First-principles data

When trigonal Ba2(BO3)Br in P-3m1 (600 K) is calculated with DFT-r2SCAN, the frequency at 50% cumulative lattice thermal conductivity for 100 nm grains is 46 cm-1 and the frequency at 90% cumulative lattice thermal conductivity for 100 nm grains is 142 cm-1.